DFT results

[r2SCAN+DMFT at 600 K with a fixed double counting, paramagnetic] Y₆Fe₃Ni intermetallic in Cm, double counting: fixed, bands: r2scan, kelvin: 600: DMFT bandgap Eg in the PM phase = 0.0 eV, largest persistent on-site moment along one axis in the paramagnetic DMFT solution = 1.06 μ_B, largest instantaneous local magnetic moment along one axis from DMFT = 2.03 μ_B
[r2SCAN+U] Li₂Mn(O₂)₃ in R3̄: total magnetic moment per atom = 0.00 Bohr magnetons per atom
[DFT (r2SCAN)] hafnium iron silicide HfFe₄Si₂ in Pnnm: shear modulus G = 83 GPa, Young's modulus (Y) = 213 GPa
[DFT (r2SCAN)] W₂Ga intermetallic in Cmcm: total magnetic moment per atom = 0.00 Bohr magnetons per atom
[DFT (r2SCAN)] strontium technetium oxide Sr₇Tc₉O₂₇ in P3̄1m: compression modulus = 197 GPa
[DFT (r2SCAN)] zirconium osmium beryllium silicide Zr₃Os₃BeSi₂ in P6̄2m: E_f = -0.84 eV per atom
[r2SCAN+U] TiGeRuO₆ in P2₁/c: largest local moment = 1.14 μ_B, saturation magnetisation μ_0M_s = 0.00 T, lowest energy among non-FM spin configurations, referenced to FM = -63 meV per magnetic atom
[DFT (r2SCAN)] full-Heusler ScPt₂Sn: E_f = -0.93 eV per atom
[DFT (r2SCAN)] indium tantalum oxide In₂TaO₅ in I4/m: total magnetic moment per atom = 0.00 Bohr magnetons per atom
[DFT (r2SCAN)] ThCo₂ intermetallic in P4₂/mmc: largest local moment = 1.64 μ_B, saturation magnetisation μ_0M_s = 0.00 T, spin polarization ratio at the Fermi energy (absolute value) = 0.00 %, lowest energy among non-FM spin configurations, referenced to FM = -8.5 meV per magnetic atom
[DFT (r2SCAN)] Ba₃Cd₂Sc₂P₂O₅ in I4/mmm, (1 0 1) facet: surface energy σ = 0.91 J/m2
[DFT (r2SCAN)] iron carbide in P6₃22: E_f = 0.15 eV per atom [experiment: Fe3C (cementite, Pnma): formation enthalpy 21 kJ/mol]